Simulation summary

Ca2ZnGe2O7 (P-421m, tetragonal); GW (G₀W₀@r2SCAN); calculated bandgap 5.97 eV
C13H20N2O (P-1, triclinic); HSE06; calculated bandgap 5.29 eV
C7H9Cl3GaN (P-1, triclinic); HSE06; calculated bandgap 4.78 eV
Pb4Ti2Ta2O13 (Imm2, orthorhombic); HSE06; calculated bandgap 2.57 eV
BaSr2RhO5 (Immm, orthorhombic); r2SCAN; calculated bandgap 0.26 eV
La8FePd2 (C2/m, monoclinic); r2SCAN; calculated bandgap 0.00 eV
K2CoPd2O6 (C2/m, monoclinic); r2SCAN+U; calculated bandgap 1.29 eV
YZr2Co9 (R3m, rhombohedral); r2SCAN; calculated bandgap 0.00 eV
Mn2Ta9S6 (P-62m, hexagonal); HSE06; calculated bandgap 0.00 eV
RbLiUSe3 (P21/m, monoclinic); HSE06; calculated bandgap 2.29 eV
KLiTiN2 (C2/m, monoclinic); HSE06; calculated bandgap 2.99 eV
Ra2YbWO6 (Fm-3m, cubic); HSE06; calculated bandgap 0.71 eV
BaFeTeO6 (P312, trigonal); HSE06; calculated bandgap 1.51 eV
CH7F5N4Zr (Pnma, orthorhombic); HSE06; calculated bandgap 6.11 eV
Zn2SnGeN4 (Pmn21, orthorhombic); HSE06; calculated bandgap 1.94 eV
LiYAsH (P4/nmm); HSE06; calculated bandgap 1.17 eV
SnNbSe2 (P-6m2, hexagonal); r2SCAN; calculated bandgap 0.00 eV
KH5 (Imm2); HSE06; calculated bandgap 4.06 eV
Ca2Mg(BO3)2 (R-3m); HSE06; calculated bandgap 5.76 eV
thortveitite-type Co2As2O7; GW (G₀W₀@r2SCAN); calculated bandgap 3.41 eV
CaPd4In3 (P4/mmm); r2SCAN; calculated bandgap 0.00 eV
α-NaFeO2 (R-3m, rhombohedral); HSE06; calculated bandgap 2.89 eV
Sr3S2I2 (C2/m, monoclinic); HSE06; calculated bandgap 3.95 eV
HfZrIr2As2 (Pm, monoclinic); HSE06; calculated bandgap 0.61 eV